First-principles data

Ba3B2Se6 in C2/m by r²SCAN+rVV10 -> isochoric specific heat at 298 K 0.269 J/(g K)
MgFeV(P2O7)2 in P1 by r²SCAN+U -> isochoric specific heat at 298 K 0.693 J/(g K)
X1-erbium oxyorthosilicate by r2SCAN meta-GGA -> isochoric specific heat at 298 K 0.325 J/(g K)
BaZn(BO3)F in P-6 by r2SCAN meta-GGA -> isochoric specific heat at 298 K 0.455 J/(g K)
Ag2AlBS4 in I-4 by r2SCAN meta-GGA -> isochoric specific heat at 298 K 0.439 J/(g K)
manganese(II) hexafluoroarsenate in I-42d by r²SCAN+U -> isochoric specific heat at 298 K 0.670 J/(g K)
LiIO3 in P42/n by r2SCAN meta-GGA -> isochoric specific heat at 298 K 0.515 J/(g K)
CaMg14CoO16 in P4/mmm by r²SCAN+U -> isochoric specific heat at 298 K 0.865 J/(g K)
SmPO4 in P21/c by r2SCAN meta-GGA -> isochoric specific heat at 298 K 0.407 J/(g K)
InAlS3 in Cmc21 by r²SCAN+rVV10 -> isochoric specific heat at 298 K 0.465 J/(g K)
BaLaAuSe3 in Cmcm by r²SCAN+rVV10 -> isochoric specific heat at 298 K 0.205 J/(g K)
ZnCo3F8 in C222 by r²SCAN+U -> isochoric specific heat at 298 K 0.652 J/(g K)